According to DFT-r2SCAN, Os on Ge's site in diamond-cubic Ge (space group Fd-3m) (at the measured lattice, charge 0, atom: Ge with 1 Os at 2.38 Å and 3 Ge at 2.47 Å, 2.4 Å from the defect) has a ground-state Bader charge of Ge of 0.11 e and a Ge Bader charge variation ΔQ with respect to the perfect lattice of 0.11 e.